DFT results

formula; space group; method; result
RbGe3NbO9; P-6c2, #188; DFT (r2SCAN); "m* of holes parallel to the (001) plane 14 m0; hole mass parallel to the c-axis 1.4 m0"
MoMn2CaRa4O12; R3m, #160; r²SCAN+U; m* of holes parallel to the (001) plane 17 m0
Ba8As5H; I-4, #82; r²SCAN+rVV10; "m* of holes parallel to the (001) plane 1.3 m0; hole mass parallel to the c-axis 1.6 m0"
lanthanum tantalum oxynitride; Pmc21, #26; DFT (r2SCAN); "hole eff. mass (a direction) 1.3 m0; hole mass parallel to the c-axis 3.0 m0; effective mass of holes in the b direction 3.2 m0"